crystal & space group & case & theory & computed band gap E_g [eV] \\
\hline
NbSiC2 & P3m1 & +2.4% uniaxial strain along [0001], other dimensions held & GGA-PBEsol & 0.00 \\
CsCl-type VMn & - & [001], [110] shear strain component = +5.4% & WC & 0.00 \\
BiSbS3 & - & two-dimensional crystal, +0.8% in-plane biaxial strain & HSE06@PBE & 1.32 \\
TlAl2CAs & P4mm & +1% biaxial strain in the (001) plane & GGA-PBEsol & 0.00 \\